Within r2SCAN, CoGaO3 in C2/m is found to have a total magnetic moment per atom of 0.00 Bohr magnetons per atom.
CrPO4 in Cmmm was studied in r2SCAN+U, where its bulk elastic modulus equals 273 GPa.
Within r2SCAN+U, chromium vanadate in No. 30 is found to have a mass per unit volume of 4.73 g/cm3 and an energy relative to competing phases of 33 meV per atom.
Within r2SCAN+U, MgNiO2 in R-3m is found to have a lowest zone-centre optical mode frequency of 241 cm^-1.
BaNbO3 in No. 166 was studied in r2SCAN+rVV10 (remark: the magnetic order is undecided), where its largest site-resolved magnetic moment equals 0.33 μ_B, its μ0M equals 0.00 T, its absolute value of the spin polarization at EF equals 0.00 % and its energy by which FM order is favored over the best competing order equals -3 meV per magnetic atom.
Within r2SCAN+U+rVV10, Cs3MnBr5 in No. 140 is found to have an E_form of -1.81 eV atom⁻¹.
the TaIrB2 (10-11) surface in No. 187 was studied in PBEsol, where its γ_surf equals 2.17 J m⁻².
Within r2SCAN+rVV10, barium iodate in No. 5 is found to have a mass per unit volume of 4.79 g/cm3, an energy relative to competing phases of 107 meV per atom and a cohesive energy of 3.56 eV atom⁻¹. Experimentally, Ba(IO3)2 (C2/c) has a density of 5.23 g/cm³ (293 K).